r²SCAN gives tetragonal W4Rh5Zn(101) (P4/mmm) (thickness t = 8.2 Å) a work function of 4.28 eV.

r²SCAN predicts that a neutral tellurium monovacancy (next to 1 Cd, 1 Hg and 2 Zn) in orthorhombic CdHgZn2Te4 (Amm2) (32 atoms per supercell) has a mean outward shift of the defect site's first shell of neighbours of -0.181 Å and a largest shift of a host atom of 1.840 Å.

PBEsol predicts that the (001) surface of Au8CuIn2 (Immm) (17.7 Å film) has a work function of 4.66 eV.

rVV10 predicts that a nanosheet of tetragonal Cu2CrSe4 (I-42m) (2 monolayers) (remark: doubtful: the gap is so narrow that the bands may be crossed or inverted) has a theoretical smallest direct gap of 0.443 eV.

r2SCAN+SOC predicts that a neutral Ir vacancy in Ru6IrAg (P4/mmm) (32-atom cell, from the pure elements) (remark: doubtful: it includes the strain energy of another functional's geometry) has a defect formation energy of 3.71 eV.

PBEsol gives rhombohedral Sc2PBi (R3m) a theoretical band gap of 0.00 eV.

MS1 gives the (100) surface of BaPt2Al2 (P4/nmm) (11.1 Å film) a density of states within about 0.2 eV of the Fermi level of 0.505 states/eV per atom.

PBEsol gives tetragonal Ta5W4Pt(110) (P4/mmm) (thickness t = 9.1 Å) a density of states within about 0.2 eV of the Fermi level of 0.726 states/eV per atom.

PET-OMAD-S (machine-learned potential) gives a scandium dopant on an yttrium site in tetragonal YB4 (P4/mbm) (1 out of 8) a substitution energy of 0.81 eV.

HSE06 gives a neutral fluorine interstitial in cubic Cs2KCrBr6 (Fm-3m) (relative to the pure elements, supercell of 30 atoms) (remark: doubtful: it includes the strain energy of another functional's geometry) a defect formation energy of -1.18 eV.

HSE06 gives trigonal MgZrSb2(10-10) (P-3m1) (thickness t = 7.1 Å) (remark: doubtful: this k-mesh is coarse for a metal) an electron affinity of 4.58 eV.

PBEsol+D3(BJ) predicts that tetragonal ordered Cd0.8Hg0.2O(001) (I4/m) (thickness t = 9.4 Å) (remark: doubtful) has a work function of 5.05 eV.

HSE06 gives tetragonal La2PdGa(110) (P4/mmm) (thickness t = 10.3 Å) (remark: doubtful) a density of states within about 0.2 eV of the Fermi level of 0.594 states/eV per atom.

v2-sregTM gives Ni substituting for Ir in La2IrPd (Fm-3m) (1 in 8) a density of states within about 0.4 eV of the Fermi level of 0.646 states/eV per atom.

evGW0@r2SCAN predicts that tetragonal HgZnSeTe (P-4m2) has a theoretical widest gap near the Fermi level of 0.611 eV and a theoretical gap between filled and empty levels of 0.611 eV.

PBEsol gives monoclinic CaTi2WO8 (C2/m) a bulk modulus of 83 GPa.